DFT results

[LAK on r2SCAN geometries] a-In2O3, O atom (bonded to 4 In; 3.34 Å from the defect) at interstitial H (charge -1; as H on metal; nearest metals In at 1.9 Å, In at 2.0 Å, In at 2.8 Å, In at 2.8 Å and In at 3.3 Å) (remark: such values missed their lab check; a learned potential made the glass; usually not the lowest form at this charge): C_Q (e²qQ/h) of ¹⁷O = 2.04 MHz